r²SCAN predicts that Ag₂MnS₄Sb (#31) has a N(EF) including spin-orbit coupling of 0.07 per eV per atom.
r²SCAN gives Mg₂PtSiSr (#107) a N(EF) including spin-orbit coupling of 0.36 per eV per atom.
r²SCAN predicts that AgAu4 (Immm) has a N(EF) including spin-orbit coupling of 0.26 per eV per atom.
r²SCAN predicts that B₅Ir₂PtW₂ (#44) has a N(EF) including spin-orbit coupling of 0.32 per eV per atom and a cohesive energy including spin-orbit coupling of 6.74 eV per atom.
r²SCAN predicts that YAgHgCd (F-43m) has a N(EF) including spin-orbit coupling of 0.42 per eV per atom.
r²SCAN predicts that IrTa₃Zr₂ (#194) has a N(EF) including spin-orbit coupling of 0.59 per eV per atom and a cohesive energy including spin-orbit coupling of 7.11 eV per atom.
r²SCAN predicts that Au₇Ga₃ (#186) has a N(EF) including spin-orbit coupling of 0.29 per eV per atom.
r²SCAN gives CoPt2Cu (Pmmm) a N(EF) including spin-orbit coupling of 0.58 per eV per atom and a cohesive energy including spin-orbit coupling of 4.85 eV per atom.
r²SCAN gives Fe₃Sn (#221) a N(EF) including spin-orbit coupling of 0.41 per eV per atom.
r²SCAN predicts that Pd₂PtSc₅ (#140) has a N(EF) including spin-orbit coupling of 1.01 per eV per atom.
r²SCAN gives CeLi₆N₆U₂ (#147) a N(EF) including spin-orbit coupling of 0.37 per eV per atom.
r2SCAN+rVV10 gives Bi₄Pd₃Sr₂ (#69) a N(EF) including spin-orbit coupling of 0.54 per eV per atom.
r²SCAN predicts that Au₃Ca₂Sb (#69) has a N(EF) including spin-orbit coupling of 0.36 per eV per atom.
r²SCAN predicts that Au₃Cu₃Zn₈ (#2) has a N(EF) including spin-orbit coupling of 0.26 per eV per atom.
r²SCAN gives Pt₈VZn₂ (#12) a N(EF) including spin-orbit coupling of 0.79 per eV per atom and a cohesive energy including spin-orbit coupling of 4.82 eV per atom.
r²SCAN predicts that ordered VW₀.₅Mo₀.₅ (#123) has a N(EF) including spin-orbit coupling of 0.70 per eV per atom.